DFT results

| Formula | Symmetry | System | Theory | Remark | Harmonic average of the effective mass of holes over crystal directions [m₀] |
|---|---|---|---|---|---|
| cesium scandium iodide Cs2ScI5 | P4/mmm | [001] axis strained uniaxially by -1.5% | DFT-PBEsol | doubtful | 0.789 |